{"formula": "ThOI2", "sg": "No. 160", "case": "2D sheet, 2 ML", "xc": "MACE-MPA-0+D3(BJ) (machine-learned potential)", "cleavage energy E_cl [J/m²]": 0.35}
{"formula": "RhCaSiN", "sg": "No. 129", "xc": "GGA-PBEsol", "average DOS within approximately ±0.4 eV of the Fermi level [states/eV per atom]": 0.187}
{"formula": "Cs2PbF2Cl2", "sg": "I4/mmm", "case": "(100) surface, 4.9 Å film", "xc": "HSE06 hybrid DFT", "computed direct band gap [eV]": 5.434}
{"formula": "Au3Sr7", "sg": "No. 186", "case": "neutral v_{Sr} (site 2 of 3), cell size N_atoms = 40", "xc": "mBEEF", "average DOS within approximately ±0.4 eV of the Fermi level [states/eV per atom]": 0.761}
{"formula": "AlIn3N4", "sg": "No. 156", "case": "Zn_{In} (site 1 of 6), on 1 of 18 sublattice sites", "xc": "r2SCAN meta-GGA", "remark": "doubtful", "total magnetization of the cell [μ_B]": 0.267, "maximum atom-resolved spin moment [μ_B]": 0.051}
{"formula": "zirconium trisulphide (ZrS3)", "sg": "No. 11", "case": "Fe_{S} (site 1 of 3), 8.33% Fe substitution", "xc": "DFT-LDA", "total magnetization of the cell [μ_B]": 2, "maximum atom-resolved spin moment [μ_B]": 2.206}
{"formula": "HgZnS2", "sg": "Cm", "case": "(010) surface, 9.8 Å film", "xc": "HSE06 hybrid DFT", "surface formation energy [J/m²]": 0.30}
{"formula": "Y2Ir3GaSi4", "sg": "C222", "xc": "r2SCAN meta-GGA", "unit-cell parameter a [Å]": 5.765, "lattice constant b [Å]": 5.782, "lattice constant c [Å]": 10.10}
{"formula": "BaVSn2F8", "sg": "P-1", "case": "(010) surface, 16.5 Å film", "xc": "r2SCAN+D3(BJ)-ATM", "surface formation energy [J/m²]": 0.22}
{"formula": "InBi2S4I (010) surface", "sg": "No. 12", "case": "d_slab = 5.9 Å", "xc": "r2SCAN meta-GGA", "surface formation energy [J/m²]": 0.48}
{"formula": "PdMo2Hf3 (010) surface", "sg": "No. 65", "case": "d_slab = 20.6 Å", "xc": "TM", "average DOS within approximately ±0.2 eV of the Fermi level [states/eV per atom]": 1.030}
{"formula": "δ-titanium(III) nitride", "xc": "r2SCAN+SOC", "average DOS within approximately ±0.4 eV of the Fermi level [states/eV per atom]": 0.409}
{"formula": "Hf3Te2", "sg": "No. 139", "xc": "LDA+U+SOC", "average DOS within approximately ±0.4 eV of the Fermi level [states/eV per atom]": 0.710}
{"formula": "NbTiZrScC4", "sg": "No. 74", "xc": "r2SCAN+rVV10", "E_form [eV per atom]": -0.87}
{"formula": "AlCr5V6", "sg": "No. 12", "case": "Ti_{V} (next to 1 Al, 7 Cr and 6 V), on 1 of 12 sublattice sites", "xc": "DFT-LDA", "average DOS within approximately ±0.4 eV of the Fermi level [states/eV per atom]": 0.971}
{"formula": "InNiPdY", "sg": "No. 216", "xc": "GGA-PBEsol", "remark": "without LO-TO splitting", "maximum zone-center phonon frequency (no LO-TO splitting) [cm⁻¹]": 186}
{"formula": "GaZnMg (010) surface", "sg": "No. 12", "case": "d_slab = 8.5 Å", "xc": "HSE06 hybrid DFT", "computed electronic band gap [eV]": 0.00}
{"formula": "In4Ca9N", "sg": "No. 2", "case": "neutral v_{Ca} (11-fold site), supercell size: 28 atoms, reference: pure elements", "xc": "r2SCAN meta-GGA", "E_f [eV]": 1.84}
{"formula": "Ca2MnN3", "sg": "P-1", "xc": "HSE06 hybrid DFT", "net spin moment [Bohr magnetons per atom]": 0.17}
{"formula": "WNbTaSi6 (100) surface", "sg": "No. 42", "case": "d_slab = 4.6 Å", "xc": "GGA-PBEsol", "computed electronic band gap [eV]": 0.00}
{"formula": "Mo10Si5P", "sg": "No. 5", "case": "neutral Si_{Mo} (6-fold site), supercell size: 32 atoms, reference: pure elements", "xc": "PET-OMat-S (machine-learned potential)", "E_f [eV]": 0.74}
{"formula": "Cu2PdSc2 (101) surface", "sg": "No. 127", "case": "d_slab = 12.3 Å", "xc": "GGA-PBEsol", "average DOS within approximately ±0.2 eV of the Fermi level [states/eV per atom]": 0.817}
{"formula": "CuAg6", "sg": "No. 71", "xc": "r2SCAN meta-GGA", "remark": "doubtful: a reported test of magnetic order or of stability may not show what is said of it", "E_form [eV per atom]": 0.05}
{"formula": "SnCoRuMn", "sg": "No. 216", "xc": "r2SCAN meta-GGA", "average DOS within approximately ±0.2 eV of the Fermi level [states/eV per atom]": 0.671, "mean Fermi speed [10⁵ m/s]": 2.410, "spin polarization around the Fermi energy [%]": 23.68, "isotropic shear modulus μ (Hill approximation) [GPa]": 83.15, "Young's modulus (Voigt–Reuss–Hill average) [GPa]": 214.1, "elastic stiffness coefficient c11 [GPa]": 239.8}
{"formula": "Rh3Zn2Sb", "sg": "P-3m1", "xc": "HSE06 hybrid DFT", "remark": "doubtful: it includes the strain energy of another functional's geometry", "E_form [eV per atom]": -0.66}
{"formula": "ZrTl4Te4 (110) surface", "sg": "No. 12", "case": "d_slab = 12.1 Å", "xc": "HSE06 hybrid DFT", "computed direct band gap [eV]": 1.367}
{"formula": "MnAu4Ag", "sg": "P4/mmm", "case": "Mo substituting for Mn, 1 in 4", "xc": "GGA-PBEsol", "remark": "not the ground state; doubtful", "substitutional energy [eV]": 1.30}
{"formula": "Al3Ga2AgLi3", "sg": "No. 189", "xc": "AM05", "average DOS within approximately ±0.4 eV of the Fermi level [states/eV per atom]": 0.286}
{"formula": "potassium manganese trichloride (KMnCl3)", "sg": "No. 11", "case": "neutral Mn_{i}, supercell size: 30 atoms, reference: pure elements", "xc": "HSE06 hybrid DFT", "remark": "not the ground state; doubtful: it includes the strain energy of another functional's geometry", "E_f [eV]": 2.91}
{"formula": "Zr6PdIn", "sg": "I4/mmm", "case": "(100) surface, 6.6 Å film", "xc": "r2SCAN meta-GGA", "surface formation energy [J/m²]": 1.63}
{"formula": "AlGeTe3", "sg": "P-31m", "case": "sheet, 1 layer", "xc": "HISS", "computed electronic band gap [eV]": 2.22}
{"formula": "ZrMg14Ca", "sg": "No. 123", "case": "neutral Ca_{Mg} (site 4 of 5), supercell size: 32 atoms, reference: pure elements", "xc": "GGA-PBEsol", "E_f [eV]": 0.29}